Computed values

Formula  System  Method  Sc-O Wiberg bond order (bond to the leaving group)  Intrinsic atomic orbital charge on the central Sc [e]  Intrinsic atomic orbital charge on the leaving O [e]  Sc-F Wiberg bond order (new bond)
Sc₂O₃ cluster model ScCl₂(H₂O)-OSc(OH)₂(H₂O) in the intermediate state of its Sc–O bond-breaking reaction with HF in water  3 further explicit waters, etchant at 1 mol/L, a path on which the metal first binds the new group; at this point: with the bond whole and a new group other than water on the metal  ωB97M-V/SMD//B3LYP-D4  0.44  1.18  -0.82  0.64